First-principles data

Calculations on HfAg$_2$Au (space group I4/mmm, No. 139) (with the lattice vectors of TiAg$_2$Au) with HSE06 (remark: doubtful: it relaxed to a cell whose proportions differ from the given one's by over 8%; without LO-TO splitting) yield a maximum zone-center phonon frequency (no LO-TO splitting) of 168 cm⁻¹. With PBEsol, we obtain for La$_2$S$_3$ (space group R-3c, No. 167) (remark: without LO-TO splitting) a maximum zone-center phonon frequency (no LO-TO splitting) of 292 cm⁻¹. Calculations on B2 NiMn (space group Pm-3m, No. 221) with BLYP (remark: without LO-TO splitting) yield a maximum zone-center phonon frequency (no LO-TO splitting) of 208 cm⁻¹. Calculations on CdAc$_2$O$_4$ (space group I4/mmm, No. 139) with r²SCAN (remark: without LO-TO splitting) yield a maximum zone-center phonon frequency (no LO-TO splitting) of 656 cm⁻¹.